At the r²SCAN+rVV10 level, tetragonal NaZnAsO<sub>4</sub> (I-4, No. 82) shows a calculated bandgap energy of 3.66 eV. At the PET-OMAD-S+D3(BJ) (machine-learned potential) level, tetragonal ordered Mg<sub>0.25</sub>Cd<sub>0.25</sub>Zn<sub>0.5</sub>S (I-42m, No. 121) shows a single-crystal elastic constant C44 of 30.96 GPa, a Poisson's ratio (Voigt–Reuss–Hill average) of 0.355, an isotropic aggregate V<sub>P</sub> of 5.050 km s⁻¹, a shear sound speed (polycrystalline) of 2.392 km s⁻¹ and a Θ<sub>D</sub> (elastic) of 291.9 K. At the r²SCAN level, AuSn2 (Fm-3m) (remark: doubtful) shows a mean Fermi velocity ⟨v<sub>F</sub>⟩ of 10.08 10⁵ m/s. At the PBEsol+U level, BeAg2TiO4 (I-42m) (remark: doubtful) shows a m<sub>h</sub>* (harmonic average over directions) of 2.044 m₀. According to r²SCAN-L, hexagonal HfAgZn (P-6m2, No. 187) has a calculated bandgap energy of 0.00 eV. At the SevenNet-l3i5 (machine-learned potential) level, CdNi2Ga (P4/mmm) shows an incompressibility of 133 GPa. At the LDA level, trigonal ordered Mg<sub>0.5</sub>Hg<sub>0.5</sub>BeTe<sub>2</sub> (P3m1, No. 156) (lattice fixed to that of CdHgBe<sub>2</sub>Te<sub>4</sub>) shows a calculated minimum direct band gap of 0.727 eV. At the MACE-MPA-0 (machine-learned potential) level, tetragonal PdCuSbO (P4/nmm, No. 129) shows a lowest zone-center optical phonon frequency (negative if imaginary) of 31.33 1/cm. At the PET-MAD-S 1.6 (machine-learned potential) level, NbAl (Cmmm) shows an average volume per atom of 16.6 Å^3/atom. According to PBEsol, LiLa2NbO6 (P21/c) has an incompressibility of 103 GPa. At the HSE06 level, tetragonal BaTiSe<sub>3</sub> (P4mm, No. 99) shows an average volume per atom of 25.9 Å^3/atom. At the PET-OMat-S (machine-learned potential) level, orthorhombic BaCaZnAs<sub>2</sub> (Cmc2<sub>1</sub>, No. 36) shows an incompressibility of 41 GPa. At the PBEsol level, rhombohedral ZrRh<sub>3</sub> (R-3m, No. 166) shows a density of states N(E) averaged over approximately E<sub>F</sub> ± 0.4 eV of 0.899 states/eV per atom and a maximum zone-centre vibrational frequency of the computational cell of 228.6 1/cm. According to PBEsol, cubic NbPtGa (F-43m, No. 216) has an incompressibility of 183 GPa. At the HSE06 level, rhombohedral ZnSnPAs (R3m, No. 160) shows an average volume per atom of 24.2 Å^3/atom. At the MACE-MPA-0 (machine-learned potential) level, tetragonal MgScHf (P4/nmm, No. 129) shows an E<sub>f</sub> of -0.02 eV atom⁻¹.